Calculated properties

PBEsol gives the (11-20) surface of BiSb (R3m) (4.4 Å film) an ionization potential of 4.20 eV.

PBEsol gives Au5CuSn6 (P-3m1) (remark: doubtful) a near-Fermi-level density of states (DOS, window half-width ≈ 0.4 eV) of 0.324 states/eV per atom.